Calculations on potassium incorporated on the yttrium sublattice (15-fold site) in Mn5Si3-type Y5Si3 (1 in 20) with GGA-PBEsol yield a ΔE_sub of 2.8 eV. Calculations on a (101)-oriented Ga2Co3Fe surface (space group #123) (5.4 Å film) with PET-OMat-S (machine-learned potential) yield a specific surface energy of 2.2 J/m². Calculations on a (110) slab of Pt4Co5 (about 11 Å thick ({100} on the underlying cubic axes)) with HSE yield a calculated band gap of 0.0 eV. Calculations on GaIrFe (space group #189) with optPBE-vdW (remark: doubtful: it includes the strain energy of another functional's geometry) yield a ΔEf of -0.2 eV per atom.